HSE06 predicts that Rb₂TcI₄Br₂ (C2/m, No. 12) has a calculated electronic band gap of 1.96 eV. HSE06 gives NH₄Li(NH₃)₄PNH₂S₃·NH₃ (P-1, No. 2) a calculated electronic band gap of 4.48 eV. GW (G0W0@r2SCAN) predicts that SiPN₃ (P2₁, No. 4) has a calculated electronic band gap of 6.72 eV. r²SCAN predicts that Mg₂Rh (Cmcm, No. 63) has a calculated electronic band gap of 0.00 eV. r²SCAN predicts that Ca₂Pt₄Ga₃Sn (P-4m2, No. 115) has a calculated electronic band gap of 0.00 eV. HSE06 gives Lu₃RuO₇ (Amm2, No. 38) a calculated electronic band gap of 2.44 eV. HSE06 predicts that FrRbAt₂O₆ (Pm, No. 6) has a calculated electronic band gap of 2.99 eV. HSE06 gives SnGeOF₂ (C2/m, No. 12) a calculated electronic band gap of 3.72 eV. HSE06 predicts that C₈H₁₀I₂ (C2/c, No. 15) has a calculated electronic band gap of 4.37 eV. r²SCAN predicts that NaPuW₂O₈ (I-4, No. 82) has a calculated electronic band gap of 0.85 eV. HSE06 gives KGaBr₄ (potassium tetrabromogallate) (R3c, No. 161) a calculated electronic band gap of 4.91 eV. HSE06 predicts that Li₄Sr₂CaAs₄ (Immm, No. 71) has a calculated electronic band gap of 0.28 eV. HSE06 gives Ag4TeF10 (I4/m) a calculated electronic band gap of 0.37 eV. HSE06 gives Fe9Se8 (P4mm) a calculated electronic band gap of 1.04 eV. HSE06 gives Ba3BiRh2O9 (P-3m1) a calculated electronic band gap of 0.25 eV. HSE06 gives GaSn₂Bi (I-42d, No. 122) a calculated electronic band gap of 0.00 eV. r2SCAN+U gives NaNi(CO₃)₂ (R-3, No. 148) a calculated electronic band gap of 0.00 eV. HSE06 predicts that RbYO₂ (R-3m, No. 166) has a calculated electronic band gap of 5.16 eV. HSE06 gives Cs₅SiAs₃ (Pnma, No. 62) a calculated electronic band gap of 1.34 eV. HSE06 gives C₄H₄N₂ (Pna2₁, No. 33) a calculated electronic band gap of 4.77 eV. r²SCAN predicts that Mn₃RuN (Pmmm, No. 47) has a calculated electronic band gap of 0.00 eV. HSE06 gives CsMnSbS3 (Cmcm) a calculated electronic band gap of 0.89 eV. GW (G0W0@HSE06) predicts that Ba2BiIrO6 (P-1) has a calculated electronic band gap of 1.35 eV. r2SCAN+rVV10 gives PtV₂Se₇ (C2/m, No. 12) a calculated electronic band gap of 0.00 eV.